Calculated properties

AgIr₂Cu₂₁ in #10 by PBEsol => density 10.67 g/cm³, mean distance to the nearest neighbour 2.508 Å, lattice constant a 4.389 Å, lattice constant b 10.30 Å, lattice constant c 6.297 Å, β of the conventional cell 92.40 °
YClBr₂ in #12 by LDA (remark: doubtful) => electron effective mass 1.50 electron masses